Calculated properties

formula; case; theory; remark; result
clean NiAl(110) surface; "surface Al atom (bonded to 6 Ni and 4 Al, and to C of the adsorbate; level with the adsorbate-free surface's top heavy atom; one of 2 alike) beside reacted CF2 (split into CF (on Al and Ni) and F (on Al)), surface coverage 1.08 nm⁻²"; r²SCAN+rVV10; other products may be lower; "smallest bonded Al–Ni distance 2.44 Å; maximum Al–Ni bond length 2.59 Å; shortest Al–Al bond 2.85 Å; max. Al-Al bond distance 2.97 Å; substrate–adsorbate bond distance d(Al–C) 2.15 Å"
MoOI3 adsorbed on Mo(321); -; detailed balance with unit sticking on optB88-vdW//rev-vdW-DF2; "the same calculation in rev-vdW-DF2 missed its lab check on binding energies; a pose with a barely broken bond is lower; some starts fell apart, so it may be short-lived"; "log10 k_des (s⁻¹) at 200 °C -58.0; log10 k_des (s⁻¹) at 300 °C -44.6; log10 k_des (s⁻¹) at 400 °C -35.1"
NH2 adsorbed on hydroxylated bixbyite In2O3(111) with 3.4 × 10¹⁴ bridging OH per cm²; molecular adsorption, coverage 0.56 nm⁻²; r²SCAN+rVV10; "not checked against measurements; a self-trapped state could be lower; the gap nearly closes, so it's sensitive to the cell and method; a bond of the surface opens"; E_ads (negative for stable adsorption) -0.93 eV
the gas-phase dissociation PH2Me → PHMe + H; -; B2GP-PLYP-D3(BJ)//ωB97X-D3(BJ); not checked against measurements; bond cleavage energy at 0 K 3.33 eV
NbCl5 adsorbed on Si-terminated NbSi2(10-12); -; detailed balance with unit sticking on r²SCAN+rVV10//rev-vdW-DF2; the same calculation in rev-vdW-DF2 missed its lab check on binding energies; "log10 k_des (s⁻¹) at 200 °C -9.0; log10 k_des (s⁻¹) at 300 °C -4.3; log10 k_des (s⁻¹) at 400 °C -1.0"
H-capped GaP(001)-2×2; reaction H* → H(g) (desorption of a radical) at a surface P atom, one H adsorbed on each dimer, 1.18 nm² slab cell; rev-vdW-DF2//r²SCAN+rVV10; not checked against measurements; desorption energy, ΔE_des 3.45 eV
triply charged cation [Ru(C6H15NO3)(H2O)3]³⁺ in water; "octahedral, doublet, ligand bound by 2 alcohol OH and 1 amine N, protonated at alcohol O and coordinated alcohol O ×2; ligand, in any protonation state: triethanolamine"; ωB97M-V/SMD//B3LYP-D4 with no outer waters; -; "IAO net charge q(Ru) 1.33 e; intrinsic atomic orbital charge on the triethanolamine ligand 1.07 e; average intrinsic atomic orbital (IAO) charge per coordinated water molecule 0.20 e; IAO charge on the most positive H 0.456 e; Ru spin population 0.91"
O vacancy near the amorphous SiO2/β-Ga2O3(-201) interface; 1.0 Å into the β-Ga2O3 from interface 1, total charge 0, reaction: the O vacancy + H2 → 2 H on its cations; RPBE; "one path at one site in one model; a lower spin state wasn't relaxed; not checked against measurements"; "E_IS relative to neutral site + H2(g) 2.36 eV; final-state energy, E_FS, with the bare neutral site and H2 in the gas phase as the energy zero -0.53 eV"